a regular Ga-O bond near the interface of amorphous SiO2 on β-Ga2O3(-201), 0.0 Å into the β-Ga2O3 from interface 1, total charge 0, reaction: Ga-O + H2 → Ga-H + H-O by r2SCAN + harmonic transition-state theory (remark: one path at one site in one model; the bonds that change differ from those named; only H's modes are counted, with one too many at the saddle; no tunnelling; not checked against measurements) => hydrogen-to-deuterium isotope effect on the backward reaction rate at 125 °C 1.8, hydrogen-to-deuterium isotope effect on the backward reaction rate at 400 °C 1.3
host O atom near the interface of a-Al2O3 on a-InGaZn4O7, 5.1 Å into the amorphous Al2O3 from interface 2, total charge +1, reaction: O-H → H on another O, sought towards the channel's middle by r2SCAN + harmonic transition-state theory (remark: one path at one site in one model; the products have a lower arrangement; only H's modes are counted; no tunnelling; not checked against measurements) => hydrogen-to-deuterium isotope effect on the backward reaction rate at 125 °C 3.3, hydrogen-to-deuterium isotope effect on the backward reaction rate at 400 °C 2.2
V_O near the a-SiO2/a-InGaZnO4 interface, 3.3 Å into the amorphous InGaZnO4 from interface 1, total charge +1, reaction: H in the O vacancy → the vacancy + H on a nearby anion by r2SCAN + harmonic transition-state theory (remark: one path at one site in one model; only H's modes are counted; no tunnelling; not checked against measurements) => hydrogen-to-deuterium isotope effect on the backward reaction rate at 125 °C 4.9, hydrogen-to-deuterium isotope effect on the backward reaction rate at 400 °C 2.5
a Si dangling bond (backed by three Si) near the interface of SiO2 on Si0.75Ge0.25(001) strained to Si, 0.8 Å into the Si0.75Ge0.25 from interface 2, total charge +1, reaction: Si-H + H in a bond of the channel → bare Si + H2 by r2SCAN + harmonic transition-state theory (remark: one path at one site in one model; only H's modes are counted; no tunnelling; the same calculation in HSE06 missed its lab check) => hydrogen-to-deuterium isotope effect on the backward reaction rate at 125 °C 2.2, hydrogen-to-deuterium isotope effect on the backward reaction rate at 400 °C 2.0
a regular O atom near the interface of amorphous HfO2 on amorphous InGa3Zn2O8, 2.0 Å into the amorphous HfO2 from interface 1, total charge +1, reaction: O-H → H on another O, sought towards the channel's middle by r2SCAN + harmonic transition-state theory (remark: one path at one site in one model; the products have a lower arrangement; only H's modes are counted; no tunnelling; not checked against measurements) => hydrogen-to-deuterium isotope effect on the backward reaction rate at 125 °C 3.7, hydrogen-to-deuterium isotope effect on the backward reaction rate at 400 °C 2.4
normal As-As bond close to the interface between Al2O3 and the As-terminated In0.5Ga0.5As(001) surface, 1.2 Å into the In0.5Ga0.5As from interface 1, the upper As-terminated (001) face of In0.5Ga0.5As against Al2O3, total charge +1, reaction: among the atoms of As-H-As, a step that breaks As-As and As-H and forms As-As, O-H and Al-O by r2SCAN + harmonic transition-state theory (remark: one path at one site in one model; a more direct path may be much lower; more than one step, with one saddle converged; the products have a lower arrangement; only H's modes are counted; no tunnelling; not checked against measurements) => hydrogen-to-deuterium isotope effect on the backward reaction rate at 125 °C 4.4, hydrogen-to-deuterium isotope effect on the backward reaction rate at 400 °C 2.5
V_O near the a-HfO2/a-InGaZnO4 interface, 0.5 Å into the amorphous InGaZnO4 from interface 2, total charge 0, reaction: the O vacancy + H2 → 2 H on its cations by r2SCAN + harmonic transition-state theory (remark: one path at one site in one model; the H2 is bound to the site; only H's modes are counted, with one too many at the saddle; no tunnelling; not checked against measurements) => hydrogen-to-deuterium isotope effect on the backward reaction rate at 125 °C 1.1, hydrogen-to-deuterium isotope effect on the backward reaction rate at 400 °C 1.1
Si DB with three O nearest neighbours near the Si(001)/SiO2 interface (model #2), 2.6 Å into the amorphous SiO2 from interface 1, total charge 0, reaction: Si• + H2 → Si-H + H by r2SCAN + harmonic transition-state theory (remark: one path at one site in one model; the products have a lower arrangement; only H's modes are counted; no tunnelling; the same calculation in HSE06 missed its lab check) => hydrogen-to-deuterium isotope effect on the backward reaction rate at 125 °C 1.9, hydrogen-to-deuterium isotope effect on the backward reaction rate at 400 °C 1.6